With optB86b-vdW, we obtain for a 5-layer stack of WS2 in AbA BcB CaC AbA BcB stacking (sites lettered from the bottom, anions in capitals) (remark: not checked against measurements) an interlayer spacing between layers 1 and 2 from the bottom (nearest atomic planes) of 3.067 Å, an interlayer spacing between layers 2 and 3 from the bottom (nearest atomic planes) of 3.065 Å, an interlayer spacing between layers 3 and 4 from the bottom (nearest atomic planes) of 3.065 Å and an interlayer spacing between layers 4 and 5 from the bottom (nearest atomic planes) of 3.067 Å.

With r²SCAN+rVV10, we obtain for a 5-layer stack of MoS2 in AbA BcB AbA BcB CaC stacking (sites lettered from the bottom, anions in capitals) an interlayer spacing between layers 1 and 2 from the bottom (nearest atomic planes) of 3.101 Å, an interlayer spacing between layers 2 and 3 from the bottom (nearest atomic planes) of 3.094 Å, an interlayer spacing between layers 3 and 4 from the bottom (nearest atomic planes) of 3.093 Å and an interlayer spacing between layers 4 and 5 from the bottom (nearest atomic planes) of 3.102 Å.

Calculations on a 4-layer WSe2 slab with stacking order AbA-BcB-AbA-BaB (sites lettered from the bottom, anions in capitals) with rev-vdW-DF2 (remark: not checked against measurements) yield an interlayer spacing between layers 1 and 2 from the bottom (nearest atomic planes) of 3.183 Å, an interlayer spacing between layers 2 and 3 from the bottom (nearest atomic planes) of 3.184 Å and an interlayer spacing between layers 3 and 4 from the bottom (nearest atomic planes) of 3.176 Å.

With rev-vdW-DF2, we obtain for a three-layer WSe2/MoSe2/WSe2 vdW heterostack with stacking order AbA-BcB-AbA (sites lettered from the bottom, anions in capitals, strained to a common lattice) (remark: not checked against measurements) an interlayer spacing between layers 1 and 2 from the bottom (nearest atomic planes) of 3.165 Å and an interlayer spacing between layers 2 and 3 from the bottom (nearest atomic planes) of 3.165 Å.

With r²SCAN+rVV10, we obtain for a 4-layer stack of H-MoTe2 in AbA CaC AcA CbC stacking (sites lettered from the bottom, anions in capitals) an interlayer spacing between layers 1 and 2 from the bottom (nearest atomic planes) of 3.569 Å, an interlayer spacing between layers 2 and 3 from the bottom (nearest atomic planes) of 3.524 Å and an interlayer spacing between layers 3 and 4 from the bottom (nearest atomic planes) of 3.569 Å.

With r²SCAN+rVV10, we obtain for a 3-layer stack of BN in Ab Ba Ab stacking (sites lettered from the bottom, anions in capitals) an interlayer spacing between layers 1 and 2 from the bottom (nearest atomic planes) of 3.287 Å and an interlayer spacing between layers 2 and 3 from the bottom (nearest atomic planes) of 3.287 Å.

Calculations on a 4 ML MoSe2 film with layer sequence (AbA)(BcB)(CaC)(AcA) (sites lettered from the bottom, anions in capitals) with rev-vdW-DF2 (remark: not checked against measurements) yield an interlayer spacing between layers 1 and 2 from the bottom (nearest atomic planes) of 3.153 Å, an interlayer spacing between layers 2 and 3 from the bottom (nearest atomic planes) of 3.154 Å and an interlayer spacing between layers 3 and 4 from the bottom (nearest atomic planes) of 3.161 Å.

With LDA, we obtain for monolayer WS2 on bilayer MoS2 with the bottom-to-top stacking sequence AbA CaC AcA (sites lettered from the bottom, anions in capitals, strained to a common lattice) (remark: not checked against measurements) an interlayer spacing between layers 1 and 2 from the bottom (nearest atomic planes) of 2.894 Å and an interlayer spacing between layers 2 and 3 from the bottom (nearest atomic planes) of 2.936 Å.